First-principles data

Within DFT (r2SCAN), Sr2Zn2GeSi (P-6m2, #187) is found to have an unscreened Drude plasma frequency ħω_p of 1.59 eV, a smallest principal Drude plasma energy ħω_p of 0.80 eV, a lowest plasmon energy ħω_pl of 12.01 eV, a solar absorptance of an opaque sample of 54 %, a visible light transmittance of a 10 nm film of 23 % and a width of the photon-energy range with hyperbolic dispersion of 0.00 eV.